r²SCAN gives a Ta atom occupying a Hf lattice site in HfO₂ in #29 (net spin 1 μB at charge 0 and 2 μB at charge -1) (remark: such values missed their lab check) a relaxation energy in charge state 0, from the equilibrium geometry of charge state -1 of 0.79 eV, a S (q = 0, from the q = -1 geometry) of 15, an effective vibrational energy ħΩ of the charge 0 state along the 0/-1 configuration coordinate of 44 meV, a relaxation energy in charge state -1, from the equilibrium geometry of charge state 0 of 0.67 eV, a S (q = -1, from the q = 0 geometry) of 13 and an effective vibrational energy ħΩ of the charge -1 state along the 0/-1 configuration coordinate of 41 meV.

DD-r2SCAN predicts that N on Si's site in β-Si3N4 in P63/m (net spin 0 μB at charge -3 and 1 μB at charge -4, in a metastable form at charge -3) (remark: a lower electronic state was found; one charge is never the lowest (negative U); the same atoms are lower as another defect; an unsure charge correction; such values missed their lab check) has a relaxation energy in charge state -3, from the equilibrium geometry of charge state -4 of 1.39 eV.

DD-r2SCAN gives a Si vacancy in quartz (SiO₂) in #154 (net spin 1 μB at charge -3 and 0 μB at charge -4, in a metastable form at charge -4) (remark: an unsure charge correction; such values missed their lab check) a relaxation energy in charge state -3, from the equilibrium geometry of charge state -4 of 1.42 eV and a relaxation energy in charge state -4, from the equilibrium geometry of charge state -3 of 2.11 eV.

r²SCAN predicts that Zn on Si's site next to a vacancy of Si in diamond cubic Si in Fd-3m (net spin 0 μB at charge 0 and 1 μB at charge -1) (remark: it has rearranged away from the named sites; such values missed their lab check) has a relaxation energy in charge state 0, from the equilibrium geometry of charge state -1 of 0.02 eV, a S (q = 0, from the q = -1 geometry) of 0.77, an effective vibrational energy ħΩ of the charge 0 state along the 0/-1 configuration coordinate of 27 meV, a relaxation energy in charge state -1, from the equilibrium geometry of charge state 0 of 0.02 eV, a S (q = -1, from the q = 0 geometry) of 0.72 and an effective vibrational energy ħΩ of the charge -1 state along the 0/-1 configuration coordinate of 27 meV.

r²SCAN predicts that a Rh atom occupying a Zr lattice site in baddeleyite (ZrO₂) (net spin 1 μB at charge -4 and 0 μB at charge -5, in a metastable form at charge -5) (remark: one charge is never the lowest (negative U); it has rearranged away from the named sites; one charge would lose its carrier to a band; such values missed their lab check) has a relaxation energy in charge state -4, from the equilibrium geometry of charge state -5 of 1.44 eV.

HISS predicts that a vacancy of In next to a vacancy of O in InGaZnO4 in P2/m (with its cations ordered, on the In site with 6 O neighbours at a mean 2.19 Å and the O site with 3 In + 1 Zn neighbours at a mean 2.12 Å, net spin 1 μB at charge +2 and 2 μB at charge +1, in a metastable form at charge +1) (remark: one charge is never the lowest (negative U); such values missed their lab check) has a relaxation energy in charge state +2, from the equilibrium geometry of charge state +1 of 1.23 eV, a S (q = +2, from the q = +1 geometry) of 56, an effective vibrational energy ħΩ of the charge +2 state along the +2/+1 configuration coordinate of 19 meV, an effective vibrational energy ħΩ of the charge +1 state along the +2/+1 configuration coordinate of 17 meV and an emission bandwidth at 0 K for hole capture by a center of charge +1 of 0.46 eV.

r²SCAN predicts that an As atom occupying a Ga lattice site in GaN (net spin 0 μB at charge +2 and 1 μB at charge +1) (remark: one charge is never the lowest (negative U); such values missed their lab check) has a relaxation energy in charge state +2, from the equilibrium geometry of charge state +1 of 1.23 eV, a S (q = +2, from the q = +1 geometry) of 19, an effective vibrational energy ħΩ of the charge +2 state along the +2/+1 configuration coordinate of 64 meV, an effective vibrational energy ħΩ of the charge +1 state along the +2/+1 configuration coordinate of 42 meV and an emission bandwidth at 0 K for hole capture by a center of charge +1 of 0.62 eV.

HISS predicts that a Nb atom occupying a Si lattice site in 4H-SiC in #186 (on the quasi-cubic site of Si, net spin 1 μB at charge 0 and 2 μB at charge -1) (remark: such values missed their lab check) has a relaxation energy in charge state 0, from the equilibrium geometry of charge state -1 of 0.40 eV, a S (q = 0, from the q = -1 geometry) of 8.5, an effective vibrational energy ħΩ of the charge 0 state along the 0/-1 configuration coordinate of 40 meV, a relaxation energy in charge state -1, from the equilibrium geometry of charge state 0 of 0.37 eV, a S (q = -1, from the q = 0 geometry) of 8.2 and an effective vibrational energy ħΩ of the charge -1 state along the 0/-1 configuration coordinate of 38 meV.

r²SCAN predicts that a Fe atom occupying an Al lattice site in alpha-Al₂O₃ (net spin 4 μB at charge -1 and 3 μB at charge -2) (remark: such values missed their lab check) has a relaxation energy in charge state -1, from the equilibrium geometry of charge state -2 of 1.16 eV, a S (q = -1, from the q = -2 geometry) of 18, an effective vibrational energy ħΩ of the charge -1 state along the -1/-2 configuration coordinate of 54 meV, a relaxation energy in charge state -2, from the equilibrium geometry of charge state -1 of 1.07 eV, a S (q = -2, from the q = -1 geometry) of 17 and an effective vibrational energy ħΩ of the charge -2 state along the -1/-2 configuration coordinate of 51 meV.

HSE predicts that a Zn atom occupying an Al lattice site in AlN (net spin 2 μB at charge +1 and 1 μB at charge 0) (remark: such values missed their lab check) has a relaxation energy in charge state +1, from the equilibrium geometry of charge state 0 of 0.47 eV, a S (q = +1, from the q = 0 geometry) of 9.0, an effective vibrational energy ħΩ of the charge +1 state along the +1/0 configuration coordinate of 38 meV, a relaxation energy in charge state 0, from the equilibrium geometry of charge state +1 of 0.58 eV, a S (q = 0, from the q = +1 geometry) of 9.8 and an effective vibrational energy ħΩ of the charge 0 state along the +1/0 configuration coordinate of 48 meV.

HSE gives Sb on Si's site next to interstitial H in zinc-blende SiGe in F-43m (an ordered alloy, net spin 0 μB at charge +2 and 1 μB at charge +1, in a metastable form at charge +1) (remark: one charge is never the lowest (negative U); the pair isn't bound at some charges; such values missed their lab check) a relaxation energy in charge state +2, from the equilibrium geometry of charge state +1 of 0.07 eV, a S (q = +2, from the q = +1 geometry) of 3.5, an effective vibrational energy ħΩ of the charge +2 state along the +2/+1 configuration coordinate of 20 meV, a relaxation energy in charge state +1, from the equilibrium geometry of charge state +2 of 0.07 eV, a S (q = +1, from the q = +2 geometry) of 3.4 and an effective vibrational energy ħΩ of the charge +1 state along the +2/+1 configuration coordinate of 21 meV.